Simulation summary

When the point defect Rh_i in Si (elemental silicon) (charge 0, spin 1/2, about C2v symmetry, nucleus: Rh with 10 Si at 2.41 to 2.89 Å, part of the defect and with the most spin) is calculated with r²SCAN on HSE06 geometries (remark: sensitive to the k-mesh), the integrated spin magnetization in the atom's Voronoi volume is 0.387 electrons.